Computed values

A neutral Ru vacancy in BiRuO3 (R3c) (30-atom cell, from the pure elements) was studied in DFT (PBEsol), where its E_f equals -0.4 eV.